According to PBEsol on HSE06 geometries, a Pd-on-Al substitution in wurtzite AlN (charge 0, spin 3/2, about C3v symmetry, nucleus: Al with 4 N at 1.87 to 1.90 Å, 3.11 Å from the atom with the most spin, mean of 3 alike) (remark: the isotropic part lacks core polarization) has an isotropic ²⁷Al hyperfine coupling a of 0.26 MHz and an axial ²⁷Al hyperfine coupling b (A∥ = a + 2b) of 0.50 MHz.